Computed values

Crystal & Case & Method & Remark & Result \\
\hline
clean Cu(111) & reaction [C8H17O3P]H* + Ru(EtCp)2 → [C8H17O3P]Ru(EtCp)* + EtCpH (Ru(EtCp)2 = bis(ethylcyclopentadienyl)ruthenium) at a full inhibitor layer of octylphosphonic acid (bound by OctPO3H2 → PC8H18O3* + ½ H2; 5.4 per nm²), less one molecule per cell,, 10 Pa gas pressure, 1.48 nm² cell & transition-state theory on optB88-vdW//r2SCAN+rVV10 & not checked against measurements; from a constrained structure, not a true saddle; the reference layer relaxed to a lower form; with estimated vibrations & log10 of the rate constant of the reaction from the adsorbed state in s⁻¹ (250 °C) -55.6 \\
a-HfO2 (6.7 OH/nm²) & SiCl4 adsorbed, 1.19 nm² supercell & r2SCAN+rVV10 & one patch of a glass that a learned potential made & shortest distance from the molecule's Si to the surface's O 1.78 Å; shortest distance from the molecule's Cl to the surface's Hf 2.67 Å; shortest distance from the molecule's Cl to the surface's H 2.17 Å; elongation of the molecule's most stretched Si-Cl bond on adsorption 15 %; net Bader charge of the adsorbed molecule 0.07 e \\
bare Ru(10-10) & inhibitor layer of (dimethylamino)trimethylsilane (bound by SiMe3(NMe2) → SiC5H14N* + ½ H2), 0.92 nm² cell & optB88-vdW//r2SCAN+rVV10 & r2SCAN+rVV10 missed its lab check on layers' densities and losses; its electronic state is in doubt & reaction energy per added molecule (from 0 to 1.1 per nm²) -1.42 eV \\
W(110)-(2×1)-O (0.5 ML, threefold hollow sites) & tricarbonyl(trimethylenemethane)ruthenium adsorbed on a full inhibitor layer of aniline (bound by aniline → C6H6N* + ½ H2; 3.5 per nm²), less one molecule per cell,, 10 Pa gas pressure, 1.70 nm² cell & transition-state theory on rev-vdW-DF2//r2SCAN+rVV10 & not checked against measurements; with estimated vibrations & log10 of the equilibrium fractional coverage by the intact molecule, ignoring reactions (250 °C) -6.5 \\
clean TiN(100) surface & tricarbonyl(trimethylenemethane)ruthenium adsorbed on a full inhibitor layer of benzoic acid (bound by PhCOOH → C7H5O2* + ½ H2; 5.6 per nm²), less one molecule per cell,, 1.78 nm² supercell & transition-state theory on optB88-vdW//r2SCAN+rVV10 & not checked against measurements; with estimated vibrations & log10 of the rate constant of molecular desorption in s⁻¹ (150 °C) 12.7 \\
α-cristobalite SiO2(101) with 4.9 NH2 per nm² & reaction N-H* + MoOCl4 → N-MoCl4(OH)*, 1.63 nm² cell & r2SCAN+rVV10 & not checked against measurements; includes a surface proton's move; other bonds change too; the slab has a lower form; the surface is metastable, as it has a lower form & reaction energy (from the separated reactants to the adsorbed products) 0.13 eV \\
amorphous TiO2 at 4.1 OH·nm⁻² bearing the O-Mo(PhEt)(PhEt·H)* species left when Mo(PhEt)2 reacts with O-H* and the H goes onto one ethylbenzene ring & reaction Mo(PhEt)(PhEt·H)* + H2 → MoH(PhEt)* + PhEt·H2, 10 Pa gas pressure, 1.46 nm² cell & transition-state theory on optB88-vdW//r2SCAN+rVV10 & not checked against measurements; a lower path may exist; one patch of a glass that a learned potential made; other bonds change too; the precursor's own reaction is doubtful & Arrhenius activation energy of the reaction from the adsorbed state (250 °C) 0.88 eV; log10 of the rate constant of the reaction from the adsorbed state in s⁻¹ (250 °C) 2.2; log10 of the reverse rate constant in s⁻¹ (250 °C) 12.9; log10 of the reaction probability per collision (250 °C) -11.2 \\
non-crystalline Si3N4 with areal densities of 4.3 F and 4.3 NH per square nanometre & reaction N-H* + Hf(OtBu)4 → N-Hf(OtBu)3* + tBuOH (Hf(OtBu)4 = tetrakis(tert-butoxo)hafnium), 10 Pa gas pressure, 1.16 nm² cell & transition-state theory on optB88-vdW//r2SCAN+rVV10 & r2SCAN+rVV10 missed its lab check on sticking probabilities; crowded by its periodic images; its edge-sharing tetrahedra may be unusually reactive; one patch of a glass that a learned potential made; the slab has a lower form & Arrhenius activation energy of the reaction from the adsorbed state (250 °C) 0.63 eV; log10 of the rate constant of the reaction from the adsorbed state in s⁻¹ (250 °C) 5.2; log10 of the reverse rate constant in s⁻¹ (250 °C) 6.0; log10 of the reaction probability per collision (250 °C) -1.0 \\
AlN(0001), with NH2 on three in four of the top Al atoms and NH3 on the rest, carrying the product of N-H* + Mo(NMe2)4 → N-Mo(NMe2)3* + HNMe2 & reaction Mo(NMe2)3* + H2 → MoH(NMe2)2* + HNMe2, 1.00 nm² cell, gas at 10 Pa & transition-state theory on optB88-vdW//r2SCAN+rVV10 & not checked against measurements; its electronic state is in doubt; the polar slab has an unscreened field; the precursor's own reaction is doubtful; the reference surface relaxed to a lower form & log10 of the net rate per site in s⁻¹, ignoring competing reactions (150 °C) -12.5; log10 of the net rate per site in s⁻¹, ignoring competing reactions (250 °C) -9.6; log10 of the net rate per site in s⁻¹, ignoring competing reactions (350 °C) -7.7; log10 of the net rate per site in s⁻¹, ignoring competing reactions (450 °C) -6.3 \\
bare Ir(111) & tetrakis(dimethylamido)hafnium adsorbed on a full inhibitor layer of (dimethylamino)trimethylsilane (bound by SiMe3(NMe2) → SiC5H14N* + ½ H2; 1.9 per nm²), 1.59 nm² cell, gas at 10 Pa & transition-state theory on optB88-vdW//r2SCAN+rVV10 & not checked against measurements; with estimated vibrations & log10 of the equilibrium fractional coverage by the intact molecule, ignoring reactions (250 °C) -6.3 \\
a-Al2O3 (7.2 OH/nm²) & MoCl5 adsorbed on a full inhibitor layer of (dimethylamino)dimethyl(3,3,3-trifluoropropyl)silane (bound by SiMe2(C2H4CF3)(NMe2) + H* → SiC5H10F3* + C2H7N; 1.8 per nm²), 1.11 nm² supercell & transition-state theory on r2SCAN+rVV10 & not checked against measurements; one patch of a glass that a learned potential made; the slab has a lower form; with estimated vibrations & log10 of the rate constant of molecular desorption in s⁻¹ (250 °C) 11.5 \\
Si0.5Ge0.5(100) with OH on each dimer's Si and H on its Ge, on alternate sides of the row & reaction MoO2Cl2 → MoO2Cl* + Cl* (opening one of the surface's Si-Ge bonds), 1.22 nm² supercell & r2SCAN+rVV10 & this method missed its lab check on barriers; one random arrangement of the alloy; other bonds change too & transition-state energy (relative to the separated reactants) -0.12 eV; largest barrier from a minimum on the path itself 0.97 eV \\
clean NiAl(110) surface & reaction Ru(tmm)(CO)3 → Ru(CO)3* + tmm* (Ru(tmm)(CO)3 = tricarbonyl(trimethylenemethane)ruthenium), 0.92 nm² supercell & optB88-vdW//r2SCAN+rVV10 & not checked against measurements & reaction energy (from the separated reactants to the adsorbed products, with the surface annealed) -1.70 eV \\